Calculated properties

amorphous SiO2 with 4.1 OH/nm², band of the bend of OH bonded to Si (mixed with the torsion of OH bonded to Si; symmetric N-C stretch of CH3 bonded to N; the 3rd highest in wavenumber of 3 such; one mode per cell) at the reacting site after the step O-H* + SiMe2(NMe2)2 → O-SiMe(NMe2)2* + CH4, 1.5 nm² cell | r2SCAN+rVV10 (remark: not checked against measurements; one small patch, and a learned potential made the glass; the product may have lower forms) | infrared intensity (per cell, field normal to the surface): 4.6 km/mol